Calculated properties

| Compound | System | Theory | Shortest adsorbate–surface B–Ge distance [Å] | Largest-magnitude change in B-C bond length on adsorption (signed) [Å] |
|---|---|---|---|---|
| BMe3 adsorbed on bare Ge(100), with buckled dimers (p(2×2)) | molecular adsorption, coverage 0.78 nm⁻² | r2SCAN+rVV10 | 2.29 | 0.046 |